{"compound": "protonic defect bonded to O at the (100) 180° domain wall of ferroelectric orthorhombic HfO2 (space group Pca2₁)", "system": "with the tetragonal pattern reversed and the polar layers in register, charge +1, defect at (0.25, 0.75, 0.25) of the non-polar parent's cell, 3-fold O site, one defect per 51 Å² of wall, wall moving with oxygen crossing the cation plane", "method": "r2SCAN+rVV10", "remark": "not checked against measurements; uncorrected for its images' field, which can attract the wall", "energy barrier for the domain wall to step through the defect in the easier direction [eV]": 0.005, "migration barrier for the domain-wall step through the defect, harder direction [eV]": 0.222, "E_a for domain-wall motion past the defect (overall, easy direction) [eV]": 0.452, "overall barrier to wall passage through the defect, higher-barrier direction [eV]": 0.461}
{"compound": "Zn vacancy at the 180° domain wall on (21-30) in wurtzite ZnO", "system": "IDB* structure, kink-kink separation 2.5 cells, kink-mediated wall motion using the existing kinks, defect charge state q = -2, areal density 1/(89 Å²) on the wall", "method": "r2SCAN+rVV10", "remark": "not checked against measurements; uncorrected for its images' field, which can attract the wall", "energy barrier for the domain wall to step through the defect in the easier direction [eV]": 0.128, "migration barrier for the domain-wall step through the defect, harder direction [eV]": 0.130, "E_a for domain-wall motion past the defect (overall, easy direction) [eV]": 0.860, "overall barrier to wall passage through the defect, higher-barrier direction [eV]": 0.992}